Calculations on GaB2N3 [Amm2] with PET-MAD-S 1.6 (machine-learned potential) (remark: doubtful: it includes the strain energy of another functional's geometry) yield an energy of mixing from BN and GaN in the P-6m2 structure of 94.69 meV/atom. With vdW-DF3-opt2, we obtain for Ga<sub>5</sub>BN<sub>6</sub> [P-62m] (remark: doubtful: the cell and its end members may not have kept one structure) an energy of mixing from BN and GaN in the P-6m2 structure of 116.5 meV/atom.